First-principles data

1. trigonal MnZr3Sc3As2 (P31m, #157): HSE06 (remark: doubtful: this method may have relaxed the cell to another structure than the given one) D(E) averaged from about 0.4 eV below to about 0.4 eV above EF 0.790 states/eV per atom
2. tetragonal GaZnZr4 (P4/mcc, #124): HSE06 D(E) averaged from about 0.4 eV below to about 0.4 eV above EF 0.885 states/eV per atom
3. rhombohedral Au6Si (R-3, #148): LDA D(E) averaged from about 0.4 eV below to about 0.4 eV above EF 0.294 states/eV per atom
4. trigonal La3O8 (P-31m, #162): OFR2 D(E) averaged from about 0.4 eV below to about 0.4 eV above EF 1.584 states/eV per atom
5. triclinic RuTi3Sc2Li2O12 (P1, #1): PBEsol D(E) averaged from about 0.4 eV below to about 0.4 eV above EF 0.192 states/eV per atom, spin polarization P close to the Fermi level -83.75 %, highest spin moment of any atom 1.353 Bohr magnetons
6. monoclinic Al5Cu3IrRu (Cm, #8): optPBE-vdW D(E) averaged from about 0.4 eV below to about 0.4 eV above EF 0.332 states/eV per atom
7. cubic LaMg4Sr (F-43m, #216): HSEsol D(E) averaged from about 0.4 eV below to about 0.4 eV above EF 0.655 states/eV per atom
8. trigonal Co2Rh7 (P-31m, #162), neutral Rh vacancy (next to 2 Co and 10 Rh), supercell of 27 atoms: PBEsol (remark: not the ground state) D(E) averaged from about 0.4 eV below to about 0.4 eV above EF 1.524 states/eV per atom, spin polarization P close to the Fermi level -2.09 %, net μ_spin per cell 12.82 Bohr magnetons, highest spin moment of any atom 1.805 Bohr magnetons